Relaxed structures from a DFT study of the aqueous cleavage of the Si-O bond of SiF3-OSi(OH)3 (a cluster model of SiO2) by H3PO4; no further explicit waters

They can include metastable forms and fragments. Learned potentials proposed many of the starting structures.

The reactants' complex (3 F, 6 H, 8 O, 1 P and 2 Si atoms, singlet), relaxed in B3LYP-D4 in a continuum of water:
20
pbc="F F F"
O -0.064 2.161 -2.887
Si -0.063 1.087 -1.677
O 0.067 -0.422 -2.259
O -1.41 1.332 -0.766
O 1.148 1.382 -0.611
Si 2.25 0.964 0.443
F 1.667 0.703 1.891
F 3.09 -0.306 0.009
F 3.295 2.146 0.605
O 0.277 -1.482 0.238
P -0.815 -1.522 1.234
O -1.528 -0.143 1.469
O -0.415 -1.998 2.684
O -1.889 -2.591 0.8
H 0.553 2.067 -3.629
H 0.14 -1.088 -1.536
H -2.279 1.349 -1.197
H -2.681 -2.668 1.362
H -1.557 0.456 0.668
H 0.216 -1.428 3.159

The products' complex (3 F, 6 H, 8 O, 1 P and 2 Si atoms, singlet), relaxed in B3LYP-D4 in a continuum of water:
20
pbc="F F F"
O -1.558 -3.084 0.024
Si -1.007 -1.664 -0.54
O -1.025 -1.882 -2.147
O -1.88 -0.369 -0.027
O 0.471 -1.244 0.055
Si 1.667 1.551 -1.125
F 0.445 1.071 -2.003
F 2.779 0.432 -1.154
F 2.273 2.832 -1.82
O 0.909 0.274 2.211
P 0.483 1.713 1.756
O 0.839 2.754 2.722
O -1.036 1.709 1.392
O 1.236 1.929 0.36
H -1.626 -3.225 0.981
H -0.762 -1.157 -2.734
H -2.84 -0.344 -0.17
H 0.776 -0.433 1.519
H 1.24 -1.802 -0.146
H -1.383 0.94 0.847

An intermediate (3 F, 6 H, 8 O, 1 P and 2 Si atoms, singlet), relaxed in B3LYP-D4 in a continuum of water:
20
pbc="F F F"
O 2.75 2.385 0.331
Si 1.741 1.136 0.1
O 2.701 -0.161 0.304
O 1.051 1.174 -1.408
O 0.483 1.174 1.119
Si -0.764 0.341 1.767
F -0.47 -0.853 2.816
F -2.272 0.561 1.188
F -1.033 1.434 2.984
O -2.785 -1.587 -0.72
P -1.253 -1.316 -0.865
O -0.573 -0.975 0.439
O -1.062 -0.219 -1.935
O -0.669 -2.623 -1.481
H 2.413 3.293 0.283
H 2.32 -1.048 0.216
H 1.629 1.258 -2.184
H -3.287 -0.914 -0.221
H -0.685 -3.422 -0.921
H -0.234 0.362 -1.812

An intermediate (3 F, 6 H, 8 O, 1 P and 2 Si atoms, singlet), relaxed in B3LYP-D4 in a continuum of water:
20
pbc="F F F"
O 1.236 1.549 1.064
Si -0.054 2.055 0.24
O -1.389 2.421 1.083
O 0.334 3.301 -0.716
O -0.62 0.714 -0.645
Si 0.355 -0.558 -1.81
F 1.149 -1.513 -2.869
F -1.029 -0.584 -2.623
F 1.408 0.65 -1.919
O -1.408 -1.987 0.906
P 0.163 -1.884 0.958
O 0.505 -1.587 -0.537
O 0.753 -3.312 1.248
O 0.712 -0.92 1.931
H 1.157 0.656 1.493
H -1.451 3.242 1.594
H 1.183 3.312 -1.184
H -1.852 -2.11 1.765
H -1.588 0.593 -0.658
H 0.437 -4.038 0.679
